First-principles data

Formula	Symmetry	Case	Functional	Remark	E_f [eV]
Ca3Zn8In3	C2/m	neutral In vacancy (12-fold site), 28 atoms per supercell, pure elements as reference	SevenNet-l3i5 (machine-learned potential)	-	0.8
Cd2ZnTe3	P1	neutral Zn vacancy, 36 atoms per supercell, pure elements as reference	LDA	doubtful: it includes the strain energy of another functional's geometry	2.1
Nb2IrRh	P4/mmm	neutral Nb on the Ir site, 32 atoms per supercell, pure elements as reference	r2SCAN	-	1.9
La6OsI10	P-1	neutral Os on the I site (site 4 of 5), 34 atoms per supercell, pure elements as reference	HSE06	-	5.5
Ti2TaNbC2	P3m1	neutral interstitial Nb, 48 atoms per supercell, pure elements as reference	HSE06	doubtful: it includes the strain energy of another functional's geometry	3.5
UFe2B6	Immm	neutral Fe vacancy, 27-atom cell, from the pure elements	PBEsol	-	2.6
Hf4VC5	R-3m	neutral vanadium on the Hf site (site 2 of 2), 30 atoms per supercell, pure elements as reference	PBEsol	-	1.6
Na3Ca3InP4	P63mc	neutral P vacancy (4-fold site), 44-atom cell, from the pure elements	r2SCAN	-	3.5
TaNiGa	F-43m	neutral Ga vacancy, 24-atom cell, from the pure elements	HSE06	doubtful: it includes the strain energy of another functional's geometry	4.9
InGa6AlSb8	P1	neutral Sb vacancy (site 7 of 8), 32 atoms per supercell, pure elements as reference	r2SCAN+rVV10	doubtful: it includes the strain energy of another functional's geometry	3.3
Sr2Pt3Sn	R-3m	neutral interstitial Pt, 24 atoms per supercell, pure elements as reference	HSE06	doubtful: it includes the strain energy of another functional's geometry	3.0
In2Ga2P3As	Fmm2	neutral interstitial As, 32 atoms per supercell, pure elements as reference	PBEsol	-	2.8
Ru2IrSi3	P4/mmm	neutral Ru vacancy, 24 atoms per supercell, pure elements as reference	PET-MAD-S 1.6 (machine-learned potential)	-	2.0
Sr2Pt4AlGe3	P-4m2	neutral Pt vacancy (site 1 of 3), 30 atoms per supercell, pure elements as reference	PET-MAD-S 1.6 (machine-learned potential)	-	1.3
Ti2NbCN2	I4/mmm	neutral C interstitial, 30-atom cell, from the pure elements	HSE06	doubtful: it includes the strain energy of another functional's geometry	4.7
Hf2TiTe6	R-3	neutral Cu interstitial, 36 atoms per supercell, pure elements as reference	BEEF-vdW	doubtful: it includes the strain energy of another functional's geometry	0.5
Nb5Au2	I4/mmm	neutral Nb vacancy (next to 14 Nb), 35-atom supercell, Nb-rich conditions	PBEsol	-	4.1
La2Ir3NiP4	P-4m2	neutral Ir vacancy (5-fold site), 40 atoms per supercell, pure elements as reference	PET-OMat-S (machine-learned potential)	-	1.9
Ca6Al2O	C2/m	neutral Al vacancy, 36 atoms per supercell, pure elements as reference	BEEF-vdW	doubtful: it includes the strain energy of another functional's geometry	1.1
PdNiAuIn	Pmmm	neutral Au vacancy, 32 atoms per supercell, pure elements as reference	SevenNet-l3i5 (machine-learned potential)	-	1.1
Y6RhIn2	P-62m	neutral interstitial In, 27 atoms per supercell, pure elements as reference	HSE06	doubtful: it includes the strain energy of another functional's geometry	0.0
AgMnBr3	C2/m	neutral Br vacancy (site 2 of 2), 30 atoms per supercell, pure elements as reference	LDA	doubtful: it includes the strain energy of another functional's geometry	3.5
ZrIr2Pd	P4/mmm	neutral Pd on the Zr site, 32 atoms per supercell, pure elements as reference	PBEsol	-	4.3
TiPtPd	Pnma	neutral Ti-on-Pd antisite, 24-atom cell, from the pure elements	PBEsol	-	0.4
WMo4N5	P-6m2	neutral Mo vacancy (site 1 of 2), 40 atoms per supercell, pure elements as reference	PBEsol	-	0.0
HfCrCo	Amm2	neutral Cr vacancy (next to 2 Co, 4 Cr and 6 Hf), 36 atoms per supercell, pure elements as reference	PBEsol	-	2.8
Sc6Zn5Si	Cmmm	neutral Sc-on-Zn antisite (site 2 of 3), 36-atom cell, from the pure elements	vdW-DF-cx	doubtful: it includes the strain energy of another functional's geometry	1.3
Cs2Pt3Te4	Fmmm	neutral Cs vacancy, 36 atoms per supercell, pure elements as reference	PBEsol	-	2.2
AlBAs2	R3m	neutral As on the Al site (site 2 of 2), 72 atoms per supercell, pure elements as reference	LAK	doubtful: it includes the strain energy of another functional's geometry	2.5
Ru2CuZn9	P4/mmm	neutral Ru vacancy, 48 atoms per supercell, pure elements as reference	PBEsol	-	0.7
Hf3Ir2Au3	P-62m	neutral Ir vacancy, 24 atoms per supercell, pure elements as reference	SevenNet-l3i5 (machine-learned potential)	-	1.8
WSn3S4Se4	Cm	neutral Se vacancy (site 3 of 3), 24-atom cell, from the pure elements	r2SCAN-L	doubtful: it includes the strain energy of another functional's geometry	1.3